Calculated properties

indium zinc tin oxide glass (Zn/(In+Zn+Sn) = 0.25, Sn/(In+Zn+Sn) = 0.21)
functional: DFT (r2SCAN)
remark: a learned potential made the glass
DC dielectric constant: 16.8

C3H glass (mass density 1.807 g cm⁻³)
functional: r²SCAN+rVV10
remark: a learned potential made the glass
Young's modulus E: 131 GPa
average coordination number: 3.12
bond length (mean): 1.433 Å
ΔEf: 0.283 eV atom⁻¹
p: 0.19 GPa

La0.55Hf0.28Ti0.17Ox glass
functional: r²SCAN with HSE06's shift
remark: a learned potential made the glass
calculated Eg (Tauc): 4.73 eV
RI at 633 nm: 2.094

amorphous Hf65Ba35 oxide
functional: r²SCAN with HSE06's shift
remark: a learned potential made the glass
calculated Eg (Tauc): 5.34 eV
RI at 633 nm: 1.963